Simulation summary

At the r2SCAN on HSE06 geometries level, a vanadium-for-silicon substitution adjacent to interstitial carbon in 4H-silicon carbide (P63mc) (4H polytype, charge 0, spin 1/2, on the quasi-cubic site of Si, about Cs symmetry, nucleus: Si with 4 C at 1.85 to 1.89 Å, 3.33 Å from the atom with the most spin, mean of 2 alike) (remark: the isotropic part lacks core polarization) shows a ²⁹Si Fermi contact term of -88.2 MHz and an anisotropic ²⁹Si hyperfine constant b (A∥ = a + 2b) of -8.17 MHz.

At the r2SCAN-D4/SMD//B3LYP-D4 level, the aqueous cleavage of the Si-O bond of Si(OSi(OH)3)2(OH)-OSi(OH)3 (a cluster model of SiO2) by H3PO4 (associative pathway, 3 additional explicit waters, etchant concentration 1 mol/L) (remark: this method missed its lab check) shows a ΔG of the reactant complex vs. separated reactants (25 °C) of -10.7 kJ/mol, a G_rel of the 1st TS (forming Si–O bond, 25 °C, zero at separated reactants) of 58.4 kJ/mol, a ΔG for forming the first intermediate, an adduct, from the separate reactants at 25 °C of 51.5 kJ/mol, a Gibbs free energy of the second transition state (H transfer) relative to the separated reactants at 25 °C of 54.2 kJ/mol, a G(INT2, adduct) − G(separated reactants) at 25 °C of 50.8 kJ/mol and a Gibbs free energy of TS3 (Si-O bond cleavage) relative to the separated reactants at 25 °C of 53.5 kJ/mol.

At the B3LYP-D4/C-PCM with 12 explicit outer waters level, [Zr(C5H7O2)2(H2O)4]2+ in water (square antiprismatic, singlet, ligand bound by 4 carbonyl O; ligand, in any protonation state: acetylacetonate) shows an average bond distance between Zr and the ligand's carbonyl O of 2.168 Å, an average Zr–OH₂ bond length of 2.255 Å, a hydrogen-bond number NHB (donor: solute, acceptor: outer waters) of 8 and a number of H-bonds accepted from outer-shell waters of 1.

According to harmonic transition-state theory on r2SCAN+rVV10//rev-vdW-DF2, the reaction Ir(CH2CHCHCH2)(Cp)* + O* → Ir(CH2CHCCH2)(Cp)* + OH* on Ir(211) (remark: the same calculation in rev-vdW-DF2 missed its lab check on barriers; the barrier may be far too high, as the path may not begin at the reactant's lowest pose) has a log₁₀(k1/s⁻¹), forward step, per site with θ = 1 for each adsorbed reactant, T = 200 °C of -5.4, a log₁₀(k1/s⁻¹), forward step, per site with θ = 1 for each adsorbed reactant, T = 300 °C of -2.2, a log₁₀(k1/s⁻¹), forward step, per site with θ = 1 for each adsorbed reactant, T = 400 °C of 0.0 and a log10 of the reverse rate coefficient in s⁻¹ per surface site at 300 °C, for unit coverages of the reacting species of -11.3.

According to HSE06 on r2SCAN geometries, an O atom (bonded to 2 Ga and 1 Zn; 3.27 Å from the defect) at interstitial H (charge -1; as H on metal; nearest metals Zn at 1.6 Å, Zn at 1.7 Å, Zn at 2.8 Å, Ga at 3.0 Å and Zn at 3.1 Å) in amorphous gallium zinc oxide with an atomic Ga:Zn ratio of 2:1 (remark: such values missed their lab check; a learned potential made the glass; usually not the lowest form at this charge) has a ¹⁷O quadrupolar coupling constant C_Q of 5.29 MHz.

At the PBEsol on r2SCAN geometries level, the recoil ejection of Zn from the surface of bare zinc-blende ZnS(110) (Zn atom 0.56 Å below the topmost atom, with 3 Zn-S bonds to the surface, recoil along the outward surface normal, 1.22 nm² cell, 0 K) (remark: not checked against measurements) shows a frozen-geometry removal energy E_rem of neutral Zn of 5.36 eV.

At the HISS level, O_i point defect near the interface of a-HfO2 on a-Al2O3 (1.8 Å from interface 1 in a-HfO2, coordinated by 2 Al and 1 O in the +2 charge state and by 4 Al in the -2 charge state) (remark: one site in one model; a metastable level in HSE06; the defect moves or rebonds away from this site; not converged with the cell's size; its depth differs with its charge; the same calculation in HSE06 missed its lab check) shows a 0/-1 CTL referenced to the VBM of amorphous HfO2 of 3.15 eV.

At the r2SCAN ΔSCF on r2SCAN+rVV10 geometries level, a Hf atom (bonded to 4 N, and to 2 O of the surface) of intact adsorbed Hf(NEtMe)4 on Mo(110), with half a layer of O in threefold hollows (2×1) (coverage 0.55 per nm²) (remark: its lab check passed, but had no case like this; its calibration, in a metal, may not carry over; at best metastable, as a reacted form is lower; less sure for a transition metal in a compound) shows a Hf 4f7/2 core-level binding energy (CLBE, Fermi-level reference, aligned to one measured peak) of 15.66 eV.